Simulation summary

formula; symmetry; functional; bulk modulus [GPa]
hexagonal NaHg2O2I; P6222; r2SCAN+rVV10; 43
orthorhombic Ca-Ni-Al compound CaNiAl4; Cmcm; DFT-r2SCAN; 81
cubic sodium thallium rhodium fluoride NaTl2RhF6; Fm-3m; DFT-r2SCAN; 52
Sc2InCl5F2; C2/m; r2SCAN+rVV10; 27
Ag2CdSnS4; Pc; r2SCAN+rVV10; 59
cubic Zr-Pd-Zn compound ZrPd2Zn; Fm-3m; DFT-PBE; 142
tolovkite (IrSbS); P213; DFT-r2SCAN; 151
hexagonal Zr-Cd compound Zr3Cd; P63/mmc; DFT-r2SCAN; 94